* Cl loss from MnCl(CO)2⁺ to give Mn(CO)2⁺ in the gas phase: ωB97M-V//ωB97X-D3(BJ) (remark: not checked against measurements) dissociation energy at 0 K 3.75 eV
* the gas-phase dissociation GaH(OH)2⁻ → GaH(OH)⁻ + OH: ωB97M-V//ωB97X-D3(BJ) (remark: not checked against measurements) dissociation energy at 0 K 3.22 eV